DFT results

r2SCAN-D4//ωB97X-D3(BJ) predicts that gaseous TiF3Cl (name: chlorotrifluorotitanium) (remark: not checked against measurements) has an IP_ad of 12.06 eV, an EA_vert of 0.74 eV, an EA_ad of 1.58 eV and an anion vertical electron detachment energy (VEDE) of 2.27 eV. r2SCAN-D4//ωB97X-D3(BJ) predicts that gaseous GeN (name: germanium mononitride) (remark: not checked against measurements) has an IP_ad of 9.41 eV, an EA_vert of 2.70 eV, an EA_ad of 2.74 eV and an anion vertical electron detachment energy (VEDE) of 2.67 eV. ωB97M-V//ωB97X-D3(BJ) predicts that gaseous Ru(OH)2 (name: dihydroxoruthenium) (remark: not checked against measurements; a ground state's spin is unsure) has an IP_ad of 8.68 eV. B2GP-PLYP-D3(BJ)//ωB97X-D3(BJ) gives gaseous Ir(CO)2(NO) (name: dicarbonyl(nitrosyl)iridium) (remark: not checked against measurements) an IP_ad of 8.89 eV. ωB97M-V//ωB97X-D3(BJ) predicts that gaseous SbCl(SH) (name: chloro(sulfanyl)antimony) (remark: not checked against measurements) has an IP_ad of 7.80 eV. CCSD(T)//ωB97X-D3(BJ) predicts that gaseous Ru(allyl)I (name: (allyl)iodoruthenium) (remark: not checked against measurements; a ground state's spin is unsure) has an IP_ad of 7.74 eV. r2SCAN-D4//ωB97X-D3(BJ) gives gaseous ScF (name: scandium monofluoride) an IP_ad of 6.48 eV. B2GP-PLYP-D3(BJ)//ωB97X-D3(BJ) predicts that gaseous Zn(tBu)2 (name: bis(tert-butyl)zinc) (remark: not checked against measurements) has an IP_ad of 7.25 eV. r2SCAN-D4//ωB97X-D3(BJ) predicts that gaseous AsFBr2 (name: dibromofluoroarsine) (remark: not checked against measurements) has an IP_ad of 10.13 eV, an EA_vert of 0.41 eV, an EA_ad of 1.92 eV and an anion vertical electron detachment energy (VEDE) of 3.61 eV. PBE0-D3(BJ)//ωB97X-D3(BJ) predicts that gaseous SnF4(OH2) (name: aquatetrafluorotin) (remark: not checked against measurements; DFT may falsely share the charge between the ion's pieces) has an AIE (cation is a loosely bound fragment complex) of 11.80 eV. r2SCAN-D4//ωB97X-D3(BJ) gives gaseous InCl2(NEt2) (name: dichloro(diethylamido)indium) (remark: not checked against measurements; the ion is at best metastable) an IP_ad of 7.52 eV. ωB97M-V//ωB97X-D3(BJ) predicts that gaseous CF2ICFI (remark: not checked against measurements) has an IP_ad of 8.10 eV. B2GP-PLYP-D3(BJ)//ωB97X-D3(BJ) gives gaseous Rh(CO)(NH3) (name: ammine(carbonyl)rhodium) (remark: not checked against measurements; a ground state's spin is unsure) an IP_ad of 7.11 eV. ωB97M-V//ωB97X-D3(BJ) gives gaseous TiCl2(OSiH3) (name: dichloro(siloxo)titanium) (remark: not checked against measurements) an IP_ad of 8.48 eV. ωB97M-V//ωB97X-D3(BJ) gives gaseous ZrF3(NMe3) (name: trifluoro(trimethylamine)zirconium) (remark: not checked against measurements) an IP_ad of 5.51 eV. ωB97M-V//ωB97X-D3(BJ) gives gaseous InBr2(py) (name: dibromo(pyridine)indium) (remark: not checked against measurements) an IP_ad of 6.30 eV. B2GP-PLYP-D3(BJ)//ωB97X-D3(BJ) predicts that gaseous PtF5 (name: platinum pentafluoride) (remark: not checked against measurements) has an IP_ad of 12.93 eV, an EA_vert of 5.44 eV, an EA_ad of 5.74 eV and an anion vertical electron detachment energy (VEDE) of 6.01 eV. r2SCAN-D4//ωB97X-D3(BJ) predicts that gaseous Te(SH) (name: (sulfanyl)tellurium) (remark: not checked against measurements; a ground state's spin is unsure) has an IP_ad of 8.47 eV. CCSD(T)//ωB97X-D3(BJ) gives gaseous SiBr (name: bromosilylidyne radical) an IP_ad of 7.27 eV. ωB97M-V//ωB97X-D3(BJ) predicts that gaseous SiH(tBu) (name: (tert-butyl)hydridosilicon) (remark: not checked against measurements) has an IP_ad of 7.80 eV. r2SCAN-D4//ωB97X-D3(BJ) gives gaseous WF5(OEt) (name: ethoxopentafluorotungsten) (remark: not checked against measurements; the ion is at best metastable) an IP_ad of 10.56 eV. ωB97M-V//ωB97X-D3(BJ) gives gaseous BOCl2 (name: dichlorooxoboron) (remark: not checked against measurements) an adiabatic ionization energy (AIE) including structural rearrangement of the cation of 10.51 eV, an EA_vert of 3.51 eV, an EA_ad of 4.11 eV and an anion vertical electron detachment energy (VEDE) of 4.67 eV. CCSD(T)//ωB97X-D3(BJ) gives gaseous AlCl(NH2)2 (name: diamidochloroaluminium) (remark: not checked against measurements) an IP_ad of 9.50 eV. ωB97M-V//ωB97X-D3(BJ) predicts that gaseous AlCl(Me-amd) (name: chloro(N,N'-dimethylacetamidinato)aluminium) (remark: not checked against measurements) has an IP_ad of 5.39 eV. CCSD(T)//ωB97X-D3(BJ) predicts that gaseous RuF2Cl (name: chlorodifluororuthenium) (remark: not checked against measurements; a ground state's spin is unsure) has an IP_ad of 10.27 eV. r2SCAN-D4//ωB97X-D3(BJ) gives gaseous N2F2 (name: difluorodiazene) an IP_ad of 12.31 eV. ωB97M-V//ωB97X-D3(BJ) predicts that gaseous NbEtF3 (name: ethyltrifluoroniobium) (remark: not checked against measurements) has an IP_ad of 7.33 eV. PBE0-D3(BJ)//ωB97X-D3(BJ) gives gaseous WCl5(OH2) (name: aquapentachlorotungsten) (remark: not checked against measurements; a structure keeps a stray imaginary mode) an IP_ad of 8.13 eV. r2SCAN-D4//ωB97X-D3(BJ) predicts that gaseous IrOBr4 (name: tetrabromooxoiridium) (remark: not checked against measurements) has an adiabatic ionization energy (AIE) including structural rearrangement of the cation of 9.41 eV, an EA_vert of 3.55 eV, an EA_ad of 4.16 eV and an anion vertical electron detachment energy (VEDE) of 4.34 eV. B2GP-PLYP-D3(BJ)//ωB97X-D3(BJ) gives gaseous RhF2(OH) (name: difluoro(hydroxo)rhodium) (remark: not checked against measurements; a ground state's spin is unsure) an IP_ad of 10.44 eV. PBE0-D3(BJ)//ωB97X-D3(BJ) gives gaseous SiF (name: fluorosilylidyne radical) an IP_ad of 7.52 eV. ωB97M-V//ωB97X-D3(BJ) gives gaseous CH2CCl (remark: not checked against measurements) an IP_ad of 8.01 eV.